{"formula": "tetragonal BaO2", "sg": "No. 139", "xc": "r²SCAN0", "calculated bandgap [eV]": 4.74}
{"formula": "MoBa3O6", "sg": "No. 14", "xc": "r²SCAN+U", "calculated minimum vertical gap between the valence and conduction bands [eV]": 2.73}
{"formula": "Al4ZnBa3", "sg": "No. 186", "xc": "r²SCAN, for the best-conducting or the mean polarisation", "remark": "above a zero of ε1 at 0.51 eV that is too damped to count", "lowest plasmon energy (best-conducting or mean polarization) [eV]": 10.20}
{"formula": "PbCu2FeTe4", "sg": "I-42m", "xc": "r2SCAN", "incompressibility [GPa]": 46}
{"formula": "As2Te2Se", "sg": "No. 166", "case": "temperature: 900, carriers: electrons, doping: 19", "xc": "phonons at Γ and the response to a field (r²SCAN+D4)", "total (electronic + ionic) dielectric constant passed to AMSET": 223.7, "effective PO phonon energy ħω_PO [meV]": 22}
{"formula": "CdP4", "sg": "No. 14", "xc": "r²SCAN+rVV10", "heat of formation [eV per atom]": -0.14}
{"formula": "Rh4RuLa2B4", "sg": "No. 69", "xc": "r2SCAN", "density [g/cm^3]": 8.85, "energy relative to competing phases [meV per atom]": -8, "E_coh [eV per atom]": 6.26, "density of states at the Fermi level [per eV per atom]": 0.15}
{"formula": "NiCu2SiO5", "sg": "No. 12", "xc": "r²SCAN+U", "calculated EP at the smallest direct gap [eV]": 0.01, "calculated energy of the absorption threshold above the fundamental gap [eV]": 0.21, "optical birefringence at 589 nm": 0.091, "index of refraction at 589 nm": 2.25}
{"formula": "Fe2Co2Al7", "sg": "I4/mmm", "xc": "r²SCAN, with independent particles", "film extinction coefficient at 193 nm": 2.94, "film refractive index at 193 nm": 1.56}
{"formula": "Ag2MgSiTe4", "sg": "I-42m", "xc": "r²SCAN+rVV10", "phononic thermal conductivity κph parallel to the crystallographic a axis at 300 K from the BTE at the r2SCAN level [W/mK]": 1.11, "phonon thermal conductivity along b at 300 K from r²SCAN Boltzmann transport calculations [W/mK]": 1.11, "c-axis κ_lat at 300 K from first-principles Boltzmann transport (r²SCAN) [W/mK]": 0.73, "cutoff MFP giving half of the total lattice thermal conductivity at 300 K by the BTE with the r2SCAN meta-GGA [nm]": 12.7, "directionally averaged lattice thermal conductivity κl at 300 K for a monoisotopic composition (Peierls–Boltzmann equation, r2SCAN) [W/mK]": 1.00, "proportion of heat-carrying phonon scattering due to four-phonon interactions in an r2SCAN BTE calculation at 300 K [%]": 27.0}
{"formula": "Al2CoMn", "sg": "No. 123", "xc": "r2SCAN", "density [g/cm^3]": 5.62, "energy relative to competing phases [meV per atom]": 20, "E_coh [eV per atom]": 4.20, "density of states at the Fermi level [per eV per atom]": 0.33}
{"formula": "RhAuSn2", "sg": "P-3m1", "xc": "r2SCAN", "degree of current spin polarization (negative when minority-spin dominated) [%]": 0.00, "minimum plasma frequency over all directions [eV]": 5.01, "maximum plasma frequency over all directions [eV]": 7.69, "ρ0λ [10⁻¹⁶ Ω m²]": 10.4, "resistivity × electron MFP, best axis [10⁻¹⁶ Ω m²]": 8.4, "ρλ along the worst axis [10⁻¹⁶ Ω m²]": 19.7}